{"compound": "YScO3", "space_group": "Ibca", "method": "PBE0", "magnetization M [μ_B/atom]": 0.00}
{"compound": "V4RbO10", "space_group": "#12", "method": "r²SCAN", "remark": "the magnetic order is undecided", "magnetization M [μ_B/atom]": 0.00}
{"compound": "Ag2SrLi2", "space_group": "#123", "method": "r²SCAN", "magnetization M [μ_B/atom]": 0.00}
{"compound": "InIr2B2", "space_group": "#65", "method": "r²SCAN", "magnetization M [μ_B/atom]": 0.00}